Simulation summary

## Mo2C (Pbcn), neutral Mo vacancy, removed Mo referred to the pure element
DFT (r2SCAN) results
remark: not checked against measurements
energy of formation: 2.5 eV

## the gas-phase dissociative electron attachment e⁻ + ZrCp(NMe2)3 → ZrCp(NMe2)2⁻ + NMe2
r2SCAN-D4//ωB97X-D3(BJ) results
remark: not checked against measurements; a ground state's spin is unsure
0 K thermochemical limit for the reaction: 3.29 eV

## P42/nmc-phase ZrO₂ with 6.25% Y cation substitution, charge-compensated by vacancies on 1.56% of O sites, plus uncompensated vacancies on another 1.56% of O sites, zero pressure, one Zr₃₀Y₂O₆₂ SQS
r2SCAN+rVV10 results
remark: this method missed its lab check
one third of the trace of the static dielectric tensor at fixed strain: 38.9
minimum principal static dielectric constant (clamped, constant strain): 21.7
median principal value of the static relative permittivity tensor, constant strain: 45.8
largest eigenvalue of the static dielectric tensor at fixed strain: 49.2

## gas-phase dissociative electron attachment e⁻ + Co(EtCp)2 → Co(EtCp)⁻ + EtCp
PBE0-D3(BJ)//ωB97X-D3(BJ) results
remark: not checked against measurements
0 K thermochemical limit for the reaction: 2.81 eV